Simulation summary

PBEsol run on hcp Ru (101̄1)[12̄10] symmetric tilt grain boundary containing O, area per solute atom of 0.66 nm² (remark: the same calculation in r2SCAN missed its lab check) finished: solute binding energy at the most stable site relative to an interstitial site in bulk Ru, negative if bound = -0.88 eV